Simulation summary

formula; symmetry; system; expt.; functional; remark; result
NbAg4; I4/m; -3% biaxial strain in the (001) plane, other dimensions held; -; HSE06; -; lowest optical phonon frequency at Γ (imaginary shown as negative) 128.2 cm-1
Ti3C2Ge; P6_3/mmc, hexagonal; -; -; HSE12; -; density of electronic states g(E) within roughly 0.4 eV on either side of the Fermi level 0.238 states/eV per atom
Al2Se2S; Cm; -; -; r2SCAN+D4; doubtful; electron band mass 0.38 m_0
rubidium lithium yttrium chloride RbLi2YCl6; R-3, rhombohedral; -; -; TPSSh; -; calculated Eg 6.37 eV
intermetallic HfTiZnCu; P4mm, tetragonal; -; -; PET-OMat-S (machine-learned potential); -; incompressibility 110 GPa
Nb3CN2; I4/mmm, tetragonal; -; -; LAK; doubtful: it includes the strain energy of another functional's geometry; enthalpy of formation -0.93 eV/atom
Al7P3As3Sb; R3m, rhombohedral; in the unit cell of Ga7P3As3Sb; -; GW (G₀W₀@r2SCAN); -; calculated Eg 0.99 eV
ZnHg3Te4; R3m; -; -; r2SCAN+D4; -; V/N 33.3 Å³/atom
wolframite InTaO4; P2/c; +2.25% shear strain between [100] and [010]; -; r²SCAN; -; "lowest optical phonon frequency at Γ (imaginary shown as negative) 108.1 cm-1; average high-frequency dielectric constant 4.490; isotropically averaged refractive index n(λ → ∞) 2.119"
ordered Sn0.5Ge1.5C; Cm, monoclinic; at 4 gigapascals; -; SevenNet-0 (machine-learned potential); "doubtful: it relaxed to a cell whose proportions differ from the given one's by over 8%; without LO-TO splitting"; highest phonon wavenumber at q = 0 (without LO–TO splitting) 1056 cm-1
sodium tantalum selenide Na3TaSe4; I-42m, tetragonal; -; -; HSE06; -; calculated Eg 3.12 eV
iridium indium boride Ir2In2B; Immm, orthorhombic; at 3 gigapascals; -; HSE12; -; calculated Eg 0.00 eV
yttrium palladium telluride Y2PdTe; R-3m, rhombohedral; -; -; r²SCAN; -; "(ρλ)_ab 26.69 10⁻¹⁶ Ω m²; ρλ product along [001] 20.45 10⁻¹⁶ Ω m²"
sodium hafnium nitride NaHf2N3; P-3m1, trigonal; -; -; r²SCAN; -; "a-axis lattice constant 3.230 angstrom; cell parameter along the c axis 8.289 angstrom; crystal density 9.357 g/cc; ⟨dNN⟩ 2.218 angstrom"
lanthanum platinum telluride LaPtTe; P-6m2, hexagonal; -; -; r²SCAN; -; "density of electronic states g(E) within roughly 0.2 eV on either side of the Fermi level 0.749 states/eV per atom; avg. Fermi velocity vF 3.545 10⁵ m/s; directionally averaged bare plasma frequency 3.463 eV; in-plane Drude plasma frequency 3.030 eV; ωp ∥ c 4.198 eV; product of resistivity and electron mean free path, averaged over directions 16.84 10⁻¹⁶ Ω m²"
scandium tin oxide ScSnO2; R-3m, rhombohedral; in the unit cell of InSnO2; -; HISS+SOC; -; calculated Eg 0.00 eV
CaF2-type NiSi2; -; +3.6% (111) biaxial strain; -; PBEsol; without LO-TO splitting; highest phonon wavenumber at q = 0 (without LO–TO splitting) 329 cm-1
TaVCN; P-6m2, hexagonal; -; -; LAK; -; V/N 11.9 Å³/atom
BaAlAu2Ga; I-4m2; -; -; AM05; -; V/N 22.5 Å³/atom
Ru7Al2; P-3m1; -; -; PET-OMat-S (machine-learned potential); -; "second-order elastic constant C44 74.02 GPa; VRH Poisson's ratio 0.327; polycrystalline longitudinal sound velocity 5.985 km/s; transverse wave speed cT in a polycrystalline solid 3.034 km/s; Debye temperature ΘD from the average sound velocity 419.9 K"
intermetallic PtAu4; I4/m, tetragonal; -1.5% (100) biaxial strain; -; HSE06; -; calculated Eg 0.00 eV
intermetallic NbOsRh2; C2/m, monoclinic; -; -; LAK; -; density of electronic states g(E) within roughly 0.4 eV on either side of the Fermi level 0.653 states/eV per atom
intermetallic WMoIrCo; Pmmm, orthorhombic; in the unit cell of WMoIrPt; -; PBEsol; -; lowest optical phonon frequency at Γ (imaginary shown as negative) 93.10 cm-1
Pb5C4Ge; I-4, tetragonal; -; -; PET-MAD-S 1.6 (machine-learned potential); without LO-TO splitting; highest phonon wavenumber at q = 0 (without LO–TO splitting) 475 cm-1
ordered In0.2Ga0.8P0.4As0.6; R3m, rhombohedral; at 4 gigapascals; -; GFN1-xTB (tight binding); -; V/N 22.4 Å³/atom
antiperovskite InSc3N; Pm-3m, cubic; -; -; rMS-RPBEl; -; enthalpy of formation -1.09 eV/atom
rubidium cesium niobium selenide Rb2CsNbSe4; I-42m, tetragonal; -; -; SevenNet-0 (machine-learned potential); doubtful: it relaxed to a cell whose proportions differ from the given one's by over 8%; V/N 48.8 Å³/atom
cubic Rb2TeI6; -; in the unit cell of Cs2TeI6; -; PBEsol; -; "average high-frequency dielectric constant 5.741; isotropically averaged refractive index n(λ → ∞) 2.396; birefringence (ne − no) 0.000"
ordered In0.5Al0.5N; P3m1, trigonal; ε_[0001] = +1.5%, uniaxial; In0.5Al0.5N (alloy, wurtzite, P63mc): optical gap 2.56 eV (film, sputtered on sapphire, degenerate n-type 10^20-10^21 cm-3, Burstein-Moss shifted); HSE06; -; calculated Eg 1.61 eV
Cs5AgCl4; I4/mmm; +1.6% uniaxial strain along [001]; -; LMBJ; -; calculated minimum direct band gap 1.637 eV
In4Al2As3Sb3; P3m1; on the lattice of In4Al2P3Sb3; -; MACE-MPA-0 (machine-learned potential); -; lowest optical phonon frequency at Γ (imaginary shown as negative) 22.23 cm-1
RbO2Cl; Cmcm; +1.8% shear strain between [001] and [100]; -; PBEsol; -; "strain energy 0.102 meV per atom; shear component of the stress tensor 0.084 GPa"